{"formula": "GaN", "case": "Fe substitutional on Ga next to a S substitutional on N, charge +1, spin 5/2, about C3v symmetry, nucleus: Ga with 3 N at 1.91 Å and 1 S at 2.26 Å, 3.75 Å from the atom with the most spin, mean of 3 alike", "xc": "DD-PBE0 on HSE06 geometries", "CQ(⁶⁹Ga) [MHz]": 42.1, "site spin magnetisation (Voronoi-cell integration) [electrons]": 0.007}
{"formula": "WC", "sg": "No. 187", "case": "Fe in solid solution, rich limits from the elemental reference phases or the onset of spontaneous vacancy formation, neglecting secondary compound phases", "xc": "r²SCAN", "remark": "not checked against measurements", "Q_int (equilibrium, W-rich, from the most stable site) [eV]": 6.89, "Q_int (equilibrium, C-rich, from the most stable site) [eV]": 7.35}
{"formula": "the gas-phase ligand exchange TaBr5 + SiH2I2 → TaBr4I + SiH2BrI", "xc": "ωB97M-V//ωB97X-D3(BJ)", "Eckart tunneling coefficient of the highest-lying transition state at 100 °C": 1, "Eckart tunneling coefficient of the highest-lying transition state at 200 °C": 1, "Eckart tunneling coefficient of the highest-lying transition state at 300 °C": 1, "Eckart tunneling coefficient of the highest-lying transition state at 400 °C": 1}
{"formula": "clean (100) surface of tungsten", "case": "one impact of a neutral 25 eV He atom, incidence along the surface normal, lateral distance 0.55 Å to an W atom at the top and 1.49 Å to an W atom 1.5 Å below the top, slab temperature 0 K", "xc": "r2SCAN molecular dynamics", "remark": "one trajectory, not a mean", "final KE of the retained atoms (t = 97 fs) [eV]": 0.42, "potential energy change at the end of the simulation (97 fs) [eV]": 0.84, "total energy absorbed by the damping that represents the bulk at the final time of 97 fs [eV]": 0.02}
{"formula": "AlN", "case": "Ge substitutional on Al next to a Ge substitutional on Al, charge +1, spin 1/2, about Cs symmetry, nucleus: Al with 4 N at 1.88 to 1.90 Å, 3.16 Å from the atom with the most spin, mean of 2 alike", "xc": "HSE06", "remark": "this charge is never the stable one; the isotropic part lacks core polarization", "²⁷Al isotropic hyperfine coupling constant [MHz]": 13.5, "²⁷Al anisotropic hyperfine constant b (A∥ = a + 2b) [MHz]": 0.82}
{"formula": "F on O's site in amorphous In-Zn oxide (In:Zn = 1:1)", "case": "at an O site originally bonded to Zn at 1.97 Å, In at 2.17 Å, In at 2.17 Å, In at 2.22 Å", "xc": "DD-PBE0", "remark": "a learned potential made the glass; not checked against measurements; one site in one model", "reaction energy ΔE for V_O (charge +2) + ½F2 → filled site (charge +1) with EF at the conduction band minimum (negative if favourable) [eV]": -5.19}
{"formula": "Na-Y codoped zincblende ZnO with 8.33% and 8.33% of the cations replaced, respectively", "case": "cell and ions relaxed to zero stress, single Zn40Na4Y4O48 SQS cell", "xc": "r2SCAN+rVV10", "remark": "not checked against measurements", "E − Ewz [meV per formula unit]": 19.7}
{"formula": "m-HfO2", "case": "Nb substitutional on Hf next to the N interstitial, charge -1, spin 1/2, about C1 symmetry, nucleus: N with 1 O at 1.43 Å, 1 Nb at 2.10 Å and 2 Hf at 2.12 to 2.18 Å, part of the defect, 2.1 Å from the atom with the most spin", "xc": "DD-PBE0 on HSE06 geometries", "remark": "this charge is never the stable one", "isotropic part of the nitrogen-14 hyperfine tensor [MHz]": -3.10, "axial part b of the ¹⁴N hyperfine interaction (A∥ = a_iso + 2b) [MHz]": 1.28, "quadrupolar coupling constant CQ for nitrogen-14 [MHz]": 7.23, "site spin magnetisation (Voronoi-cell integration) [electrons]": 0.023}
{"formula": "(Li, Al) co-doped layered hexagonal ZnO with 8.33% Li and 8.33% Al on the cation sites, layers held flat", "case": "cell and ions relaxed to zero stress, single Zn40Li4Al4O48 SQS cell", "xc": "HSE06 on r2SCAN+rVV10 geometries", "remark": "not checked against measurements", "ΔEv relative to wurtzite (anion alignment) [eV]": -0.06, "lowest unoccupied level relative to that of the wurtzite phase, aligned at the anions [eV]": 0.08}
{"formula": "MoS2", "case": "primary Mo recoil, 2H stacking, PKA with 6 bonded S, 150-atom cell, 0 K, lattice from r2SCAN+rVV10, launched along [-1 0.52 0.48 0.11] (36° from a bonded neighbour), path 0.9 Å from the Mo atom 3.0 Å in front", "xc": "r2SCAN molecular dynamics", "peak displacement of the struck atom (32.6 eV recoil) [angstrom]": 3.73, "peak displacement of the struck atom (35.7 eV recoil) [angstrom]": 3.75}
{"formula": "a Ga vacancy near the interface of SiO2 on the polar faces of Al0.25Ga0.75N", "case": "5.8 Å into the Al0.25Ga0.75N from interface 1, the metal face, (0001), of Al0.25Ga0.75N against SiO2, at a site bonded to 4 N", "xc": "r²SCAN", "remark": "one site in one model; not converged with the cell's size; an unsure charge correction; a broken-symmetry spin state; the same calculation in HSE06 missed its lab check", "effective correlation energy U_eff at charge state -1 [eV]": 0.64}
{"formula": "hydroxylated (001) surface of anatase TiO2 with 4.7 terminal OH groups per nm²", "case": "surface Ti atom (bonded to 5 O, and to O of the adsorbate; 1.5 Å below the adsorbate-free surface's top heavy atom) beside the adsorbed product of the step O-Ti(OMe)3* + H2O → O-Ti(OH)(OMe)2* + MeOH (earlier: Ti(OMe)4 monomer binds at O-H and loses OMe as MeOH), θ = 0.78 nm⁻²", "xc": "r2SCAN ΔSCF on r2SCAN+rVV10 geometries", "remark": "its lab check passed, but had no case like this; the real surface's full reconstruction is left out; its calibration, in a metal, may not carry over; the product may have lower forms; less sure for a transition metal in a compound", "EB(Ti 2p3/2) (adsorbate-free surface E_vac = 0, calibrated to one experimental line) [eV]": 463.42}
{"formula": "α-quartz SiO2", "sg": "P3221", "case": "B on Si's site next to interstitial Cu, net spin 1 μB at charge -1 and 0 μB at charge -2, in a metastable form at charge -2", "xc": "DD-r2SCAN", "remark": "one charge is never the lowest (negative U); such values missed their lab check", "vertical luminescence energy for conduction-band electron capture, initial defect charge -1 [eV]": 0.35, "vertical excitation energy from the defect level to the CBM, initial charge state -2 [eV]": 3.67, "Eem^vert (h⁺ capture, initial q = -2) [eV]": 6.91, "optical ionization energy (vertical) for hole detrapping from charge -1 [eV]": 10.23}
{"formula": "ZrF4 in the amorphous phase", "case": "reaction ZrI* + F* + HI(g) → ZrI2* + HF(g) at a top Zr atom (originally bonded to 6 F), 1.39 nm² surface cell", "xc": "rev-vdW-DF2//r2SCAN+rVV10", "remark": "not checked against measurements; one site of one small amorphous model", "reaction energy of the ligand uptake step [eV]": 0.79}
{"formula": "Al_Sc at the Al3Sc(111)//Ru(0001) CSL interface", "case": "area per antisite 0.87 nm², commensurate at 3:13 surface cells, twist angle of 16.1°, in-plane strains of 2.7% and 2.7% in Ru", "xc": "RPBE", "remark": "the same calculation in r2SCAN missed its lab check; an idealized interface, with no sites tried inside the Ru; the conductor would break within itself first", "Rice-Wang change in the work of separation per antisite atom, antisite on the Ru fracture surface (negative if embrittling) [eV]": 0.70}
{"formula": "the aqueous cleavage of the Si-O bond of Si(OH)3-OSn(OH)3 (a cluster model of a silicate of Sn) by water (helped by H3PO4)", "case": "3 further explicit waters, etchant at 1 mol/L, associative path", "xc": "r2SCAN-D4/SMD//B3LYP-D4", "remark": "this method missed its lab check; the metal has fewer neighbors than in many solids, so may react far more easily than its film; the metal may hold too few waters; forms with a further bridge, which can be much lower, were left out", "overall free-energy barrier ΔG‡ (25 °C, largest climb from the reactants or any earlier minimum) [kJ/mol]": 76.5, "common logarithm of the transition-state theory (TST) rate per bond per second in 1 molar etchant at 25 °C": -0.6}
{"formula": "NH2/H-terminated Si(100)-(2×1) (one of each per dimer, all NH2 on the same side of the dimer row)", "case": "C atom (in C2H6In; bonded to 3 H and In; one of 2 alike) of the adsorbed product of the step N-H* + InMe3 → N-InMe2* + CH4, θ = 0.85 nm⁻²", "xc": "r2SCAN on r2SCAN+rVV10 geometries", "remark": "the product may have lower forms", "C Bader charge (ground state) [e]": -0.20, "final-state partial charge on C from Bader analysis, including the charge of the core hole [e]": -1.18, "adsorbate's uptake of Bader electrons in response to core ionisation (overstates the charge transfer)": 0.16}
{"formula": "a bilayer of H-MoSTe (S-Mo-Te from the bottom) in AbA AbA stacking", "case": "sites lettered from the bottom, anions in capitals", "xc": "HSE06-D3(BJ) on r2SCAN+rVV10 geometries", "remark": "not checked against measurements; rough, as the gap is nearly or fully closed; sensitive to the layer spacing, which this method didn't relax", "energy difference ΔE with respect to the AbA BcB stacking order [meV per unit cell]": 159.88}
{"formula": "[Cu(C7H5O3)(OH)]− in water", "case": "linear, singlet, ligand bound by 1 carboxyl O, protonated at phenolic O; ligand, in any protonation state: salicylate", "xc": "B3LYP-D4/C-PCM with no outer waters", "highest harmonic vibrational frequency [cm⁻¹]": 3797}
{"formula": "Sc at the coincidence interface of Mo(110) with Ru(0001)", "case": "one solute atom per 1.05 nm², matched at 15:16 surface cells, rotated by 24.7°, Ru strained by 3% and 0.9%", "xc": "r²SCAN", "remark": "this method missed its lab check; an idealized interface, with no sites tried inside the Ru", "solute-induced change in the work of separation per solute atom in the Rice-Wang model, solute on the Mo side after fracture (negative = embrittling) [eV]": -0.67, "change in work of separation per unit area (solute on the Mo fracture surface) [J m-2]": -0.10}
{"formula": "pristine Ta-terminated θ-TaN (0001) surface", "case": "ordered monolayer of the thiol C12H26S (R-SH → RS* + ½ H2, R = dodecyl), 4.48 molecules/nm², 1 per cell", "xc": "rev-vdW-DF2", "remark": "this kind of calculation missed its lab check", "ML thickness (top atom of uncoated substrate to top atom of film, leaving out H) [angstrom]": 13.6}
{"formula": "reaction Al(N(CH3)2)(dmap)* → Al(N(CH3)2)* + dmap* on Al/Cu-terminated θ-CuAl2(101)", "case": "dmap: 1-dimethylamino-2-propoxide", "xc": "rev-vdW-DF2", "remark": "this method puts whole depositions too far uphill", "reaction energy at infinite separation of the adsorbed species [eV]": 0.41}
{"formula": "a-InGaZnO (In:Ga:Zn = 1:2:1)", "case": "Ga atom (with a share of the trapped electrons; neighbours O at 1.90, 1.92 and 1.93 Å; nearest metal Zn at 2.49 Å; 1.69 Å from the defect) at an O vacancy (charge 0; the missing O was bonded to 2 Ga and 1 Zn; nearest metals Zn at 1.6 Å, Ga at 1.7 Å, Ga at 2.3 Å, Ga at 2.8 Å and Zn at 3.7 Å)", "xc": "r²SCAN", "remark": "a learned potential made the glass", "increase in s-electron count within the atomic sphere relative to the same atom without the defect": 0.13}
{"formula": "non-crystalline InGaZnO4", "case": "In atom (bonded to 5 O; to 6 O without the defect; 2.47 Å from the defect) at an O vacancy holding one H (charge -1; as H on metal; the missing O was bonded to 1 In, 2 Ga and 1 Zn; nearest metals Zn at 1.9 Å, Ga at 1.9 Å, In at 2.5 Å, Ga at 2.9 Å and Ga at 3.1 Å)", "xc": "LAK on r2SCAN geometries", "remark": "such values missed their lab check, which had only other elements; a learned potential made the glass; it may ionize in a larger cell; metals trap two of the electrons, and in HSE06 such forms are almost never as stable as charge +1; includes a lasting rearrangement of the glass", "¹¹⁵In quadrupolar coupling constant C_Q [MHz]": 385}